Calculated properties

formula	space group	system	theory	bulk modulus K [GPa]	expt.
wurtzite GaN	P63mc	-2% uniaxial strain parallel to [0001]	DFT (PBEsol)	200	unstrained GaN (hexagonal, P63mc): bulk modulus = 188 GPa
fcc Ca	Fm-3m	-	DFT (PBEsol)	18	bulk modulus = 17 GPa (fcc)